We ran r²SCAN on cubic Pd6Sc2B (Fm-3m) (remark: elastically unstable) and found that its mass density is 9.11 g/cc.
We ran r²SCAN on Yb5Si3C (P63/mcm) and found that its mass density is 8.28 g/cc.
We ran r2SCAN+rVV10 on Sc2Se3 (R-3m) (remark: elastically unstable) and found that its mass density is 4.25 g/cc. As measured, Sc2Se3 (Sc2S3 type, orthorhombic, Fddd) has a density of 4.55 g/cm³ (298 K).
When orthorhombic Al4ZnBa3 (Pmmn) is calculated with r²SCAN, the mass density is 3.86 g/cc.
When Sc4ZrAu5 (Pmmm) is calculated with r²SCAN, the mass density is 10.7 g/cc.
We ran r2SCAN+rVV10 on tetragonal RuCu2O5 (P4mm) and found that its mass density is 3.64 g/cc.
When tetragonal tungsten bronze Nb4ZrBa3O15 is calculated with r²SCAN, the mass density is 5.67 g/cc.
When Sc3Fe4Si4 (Immm) is calculated with r²SCAN, the mass density is 4.77 g/cc.
When Tb5Ge3C (P63/mcm) is calculated with r²SCAN, the mass density is 8.31 g/cc.
When orthorhombic BiAl2Au5 (Immm) is calculated with r²SCAN (remark: elastically unstable), the mass density is 13.2 g/cc.
When orthorhombic NiLa4O8 (Cmmm) is calculated with r2SCAN+U, the mass density is 6.87 g/cc.
When cubic ZnAgIrMg (F-43m) is calculated with r²SCAN, the mass density is 10.7 g/cc.
We ran r²SCAN on orthorhombic Zn5Ni6V (Cmmm) and found that its mass density is 8.68 g/cc.
We ran r2SCAN+rVV10 on orthorhombic ordered Sn0.25Ge0.75Te (Pmn2_1) and found that its mass density is 6.16 g/cc.
We ran r2SCAN+rVV10 on Sb2Te2S (Pnma) and found that its mass density is 5.54 g/cc.
We ran r2SCAN+rVV10 on rhombohedral Nb2CBi2 (R-3m) and found that its mass density is 9.83 g/cc.